Simulation summary

crystal	symmetry	method	(ρλ)_max (worst transport axis) [×10⁻¹⁶ Ω m²]
Al2AuCu2PtSc2	P-4m2, No. 115	r2SCAN	12.9